DFT results

r2SCAN with spin-orbit coupling in second variation run on CrSBr [Pmmn] finished: r2SCAN m_orb at the site with the largest local moment = -0.011 μB
r2SCAN with spin-orbit coupling in second variation run on orthorhombic LaMn2PN [Cmcm] finished: r2SCAN m_orb at the site with the largest local moment = 0.007 μB
r2SCAN with spin-orbit coupling in second variation run on B2 FeCo [Pm-3m] finished: r2SCAN m_orb at the site with the largest local moment = 0.045 μB
r2SCAN with spin-orbit coupling in second variation run on tetragonal intermetallic FeOs [P4/nmm] finished: r2SCAN m_orb at the site with the largest local moment = 0.090 μB
r2SCAN with spin-orbit coupling in second variation run on Ta2FeAl3 [P63/mmc] finished: r2SCAN m_orb at the site with the largest local moment = 0.114 μB
r2SCAN with spin-orbit coupling in second variation run on WFe [Pm-3m] finished: r2SCAN m_orb at the site with the largest local moment = 0.117 μB
r2SCAN with spin-orbit coupling in second variation run on tetragonal intermetallic HfMnCoAl [P4/nmm] finished: r2SCAN m_orb at the site with the largest local moment = -0.020 μB
r2SCAN with spin-orbit coupling in second variation run on tetragonal iron cobalt carbide (Fe4Co4C) [I4/mmm] finished: r2SCAN m_orb at the site with the largest local moment = 0.058 μB
r2SCAN with spin-orbit coupling in second variation run on MgCr3Te6 [P-31m] finished: r2SCAN m_orb at the site with the largest local moment = 0.016 μB
r2SCAN with spin-orbit coupling in second variation run on orthorhombic intermetallic Fe2IrBe [Imma] finished: r2SCAN m_orb at the site with the largest local moment = 0.077 μB
r2SCAN with spin-orbit coupling in second variation run on tetragonal intermetallic Co3Al [P4/mmm] finished: r2SCAN m_orb at the site with the largest local moment = 0.065 μB
r2SCAN with spin-orbit coupling in second variation run on rhombohedral chromium tin sulfide (Cr3SnS8) [R-3m] finished: r2SCAN m_orb at the site with the largest local moment = -0.030 μB
r2SCAN with spin-orbit coupling in second variation run on orthorhombic intermetallic ThFe2Al3 [Cmmm] finished: r2SCAN m_orb at the site with the largest local moment = 0.075 μB
r2SCAN with spin-orbit coupling in second variation run on tetragonal intermetallic Fe8Pd9Pt9 [P4/m] finished: r2SCAN m_orb at the site with the largest local moment = 0.059 μB
r2SCAN with spin-orbit coupling in second variation run on TaFe2 [P63/mmc] finished: r2SCAN m_orb at the site with the largest local moment = 0.074 μB
r2SCAN with spin-orbit coupling in second variation run on hexagonal intermetallic FeNi3 [P63/mmc] finished: r2SCAN m_orb at the site with the largest local moment = 0.045 μB
r2SCAN with spin-orbit coupling in second variation run on tetragonal intermetallic ThMnCoSn2 [P4/nmm] finished: r2SCAN m_orb at the site with the largest local moment = 0.003 μB
r2SCAN with spin-orbit coupling in second variation run on hexagonal intermetallic Hf2VMn3 [P63/mmc] finished: r2SCAN m_orb at the site with the largest local moment = -0.009 μB
r2SCAN with spin-orbit coupling in second variation run on rhombohedral chromium tin sulfide (CrSnS2) [R-3m] finished: r2SCAN m_orb at the site with the largest local moment = -0.019 μB
r2SCAN with spin-orbit coupling in second variation run on hexagonal intermetallic Lu2Fe9Ga [P-6m2] finished: r2SCAN m_orb at the site with the largest local moment = 0.038 μB
r2SCAN with spin-orbit coupling in second variation run on Fe7IrO12 [R3] finished: r2SCAN m_orb at the site with the largest local moment = 0.032 μB
r2SCAN with spin-orbit coupling in second variation run on kagome FeSn [P6/mmm] finished: r2SCAN m_orb at the site with the largest local moment = 0.061 μB
r2SCAN with spin-orbit coupling in second variation run on CoZn [P4/mmm] finished: r2SCAN m_orb at the site with the largest local moment = 0.071 μB
r2SCAN with spin-orbit coupling in second variation run on trigonal magnesium manganese telluride (MgMn3Te6) [P-31c] finished: r2SCAN m_orb at the site with the largest local moment = 0.035 μB